According to r2SCAN+SOC, Nb2Ru4Mo3 (P-3m1, trigonal) has a volume of 15.5 Å³/atom.
At the HSE06+D3 level, HgPtCl6 (C2/m, monoclinic) (+3% strain applied along the [001] axis) shows a volume of 25.9 Å³/atom.